Simulation summary

compound & space group & functional & result \\
\hline
NbAuZn2 & #123 & DFT (r2SCAN) & abs(CQ) for Au 89.3 MHz; highest nuclear quadrupole resonance frequency of gold 44.6 MHz \\
Ce2Ni3Os & R-3m & DFT (r2SCAN) & abs(CQ) for Os 696 MHz; highest nuclear quadrupole resonance frequency of osmium 348 MHz \\
Li2IrPdN & P4/mmm & DFT (r2SCAN) & abs(CQ) for Ir 699 MHz; highest nuclear quadrupole resonance frequency of iridium 349 MHz \\
PtAgAu2 & #65 & DFT (r2SCAN) & abs(CQ) for Au 150 MHz; highest nuclear quadrupole resonance frequency of gold 83.1 MHz \\
K4CoIr3S8 & #166 & DFT (r2SCAN) & abs(CQ) for Ir 193 MHz; highest nuclear quadrupole resonance frequency of iridium 105 MHz \\
CoPd4Au & #47 & DFT (r2SCAN) & abs(CQ) for Au 42.7 MHz; highest nuclear quadrupole resonance frequency of gold 23.7 MHz \\
Ba2Au2Bi & #71 & r2SCAN+rVV10 & abs(CQ) for Au 492 MHz; highest nuclear quadrupole resonance frequency of gold 251 MHz \\
Ca2NiIrN2 & #136 & DFT (r2SCAN) & abs(CQ) for Ir 1136 MHz; highest nuclear quadrupole resonance frequency of iridium 568 MHz \\